PBEsol gives GeSb2Zr6 (P-62m) (P-62m configuration, 42% heteroatomic pairs) (remark: doubtful: a label or description may not fit the structure that was computed) an energy difference ΔE with respect to the P-62m arrangement having 50% dissimilar-atom pairs of 75.02 meV per atom.
BEEF-vdW gives CuIn6Sb2 (P-62m) (P-62m configuration, 42% heteroatomic pairs) (remark: doubtful: it includes the strain energy of another functional's geometry) an energy difference ΔE with respect to the P-62m arrangement having 50% dissimilar-atom pairs of 31.94 meV per atom.